Within r²SCAN on r²SCAN+rVV10 geometries, a Cl atom (bonded to B; accepting an H bond from O; one of 3 alike) of intact adsorbed BCl3 on amorphous Al2O3 with 7.2 OH per nm² (coverage 0.90 per nm²) (remark: one small patch, and a learned potential made the glass; the surface is metastable, as it has a lower form; a bond of the surface opens) is found to have a Bader charge of Cl (ground state) of -0.72 e, a Bader charge of Cl (with the core hole, counting its charge) of 0.04 e, an adsorbate's gain of Bader electrons with the core hole (which overstates the charge transfer) of 0.11 and a range of the initial-state Cl 2p3/2 shifts over the like atoms (highest less lowest) of 0.18 eV.
MoCl5 adsorbed on a full inhibitor layer of trimethoxy(phenyl)silane (bound by SiPh(OMe)3 → SiC8H11O2* + CH3O*; 1.1 per nm²), less one molecule per cell, on clean TiN(100) (A = 1.78 nm² per cell) was studied in rev-vdW-DF2//r²SCAN+rVV10 (remark: not checked against measurements), where its molecular adsorption energy (negative if bound) equals -6.22 eV.